Computed values

At the r2SCAN+rVV10 level, a substrate-free film of 7 cation layers cut parallel to (001) from crystalline TiO₂ of the α-PbO₂ structure type (Pbcn) (pristine surface, indexed using lattice parameters 4.5, 5.5 and 4.9 Å) (remark: not checked against measurements) shows a surface stress along the 4.54 Å cell edge (tensile positive) of 0.42 N/m, a tension-positive surface stress at right angles to the cell's 4.54 Å side of 0.44 N/m and an absolute value of the shear surface stress τxy with x parallel to the 4.54 Å lattice vector of 0.00 N/m.